Simulation summary

P-4m2 phase of Si3Ge with nitrogen substituted for 2.08% of its germanium atoms (2.5×10²⁰ dopants per cm³), ordered alloy, periodic array of neutral dopants, at the undoped r2SCAN lattice, site symmetry m, no spin-orbit coupling by TASK on r²SCAN geometries (remark: not checked against measurements; another form is close in energy, and other methods may prefer it) -> energy of the conduction valley at 0.33 of the way from Γ to Z relative to the band edge (undoped host) 0.254 eV, change on doping in the energy of the conduction valley at 0.33 of the way from Γ to Z relative to the band edge 0.039 eV
Si3Ge (P-4m2) with Pb on 12.5% of the Ge sites (1.5×10²¹ cm⁻³), ordered alloy, periodic array of neutral dopants, at the undoped r2SCAN lattice, no spin-orbit coupling by LAK on r²SCAN geometries (remark: not checked against measurements) -> energy of the conduction valley at 0.33 of the way from Γ to Z relative to the band edge (undoped host) 0.156 eV, change on doping in the energy of the conduction valley at 0.33 of the way from Γ to Z relative to the band edge 0.103 eV
P-4m2 phase of Si3Ge with arsenic substituted for 0.521% of its silicon atoms (1.9×10²⁰ dopants per cm³), ordered alloy, periodic array of neutral dopants, site beside 2 Si and 2 Ge, at the undoped r2SCAN lattice, site symmetry mm2, no spin-orbit coupling by r²SCAN (remark: not checked against measurements; another form is close in energy, and other methods may prefer it) -> energy of the conduction valley at 0.33 of the way from Γ to Z relative to the band edge (undoped host) 0.189 eV, change on doping in the energy of the conduction valley at 0.33 of the way from Γ to Z relative to the band edge -0.005 eV